First-principles data

VWN3 (Cmcm) by DFT-r2SCAN → density 8.95 g/cm³, energy above competing phases 141 meV/atom, cohesive energy 6.08 eV/atom, states at Fermi level 0.24 per eV per atom
LiGeTe2 (P-1) by r2SCAN+rVV10 → volume 28 Å³ per atom
monoclinic MgZr2SnO6 (Pc) by r2SCAN+rVV10 → density 5.30 g/cm³, energy above competing phases 73 meV/atom, cohesive energy 6.54 eV/atom
orthorhombic Fe3CoB3 (Pnma) by DFT-r2SCAN → density 7.17 g/cm³, energy above competing phases 52 meV/atom, cohesive energy 5.54 eV/atom, states at Fermi level 0.36 per eV per atom